DFT results

DFT-PBEsol gives Ga2ScBN4 in Cm an E_f of -0.7 eV atom⁻¹. DFT-PBEsol predicts that SbNbO4 in No. 52 has an E_f of -2.2 eV atom⁻¹.